Simulation summary

| Compound | Symmetry | Case | Functional | e²qQ/h for ⁶⁹Ga [MHz] | η | Spin-up minus spin-down electron count in the atom's Voronoi cell [electrons] | PAW-sphere s spin population of the atom [electrons] | Local p-channel spin population (PAW-sphere projection) [electrons] | N<sub>d</sub>↑ − N<sub>d</sub>↓ in the atom's PAW sphere [electrons] |
|---|---|---|---|---|---|---|---|---|---|
| wurtzite GaN | P6<sub>3</sub>mc | complex of Li on the Ga site and In on the Ga site, charge 0, spin 1, about C1 symmetry, nucleus: Ga with 4 N at 1.91 to 1.96 Å, 1.96 Å from the atom with the most spin | hybrid DFT (HSE06) | 17.1 | 0.33 | -0.005 | -0.005 | -0.011 | 0.010 |